Simulation summary

Task: estimate the HSE06-D3(BJ) on r2SCAN+rVV10 geometries result for a bilayer of H-MoSTe (Te-Mo-S from the bottom) on H-MoSTe (S-Mo-Te from the bottom) midway between AbA BcB and AbA CaC stacking (bottom-up stacking notation, uppercase anions) (remark: not checked against measurements; sensitive to the layer spacing, which this method didn't relax).
Answer: ΔE_tot w.r.t. AbA BcB stacking 29.51 meV per unit cell

Q: What does optB86b-vdW give for a bilayer of H-MoSeTe (Te-Mo-Se from the bottom) on H-MoSeTe (Se-Mo-Te from the bottom) in AbA AbA stacking (bottom-up stacking notation, uppercase anions) (remark: not checked against measurements; sensitive to the choice of valence shells)?
A: The ΔE_tot w.r.t. AbA BcB stacking is 74.73 meV per unit cell and the interlayer spacing d (between the facing atomic planes) is 4.182 Å.